Crystal, Symmetry, System, Functional, Remark, Result
MgSi2O4, Imma, -, DFT (LDA), -, V/N 10 Å³/atom
WAs₂, "C2/m, no. 12", "-2.4% biaxial strain in the (010) plane, other dimensions held", DFT-PBE, doubtful, strain-induced change in total energy 26.01 meV/atom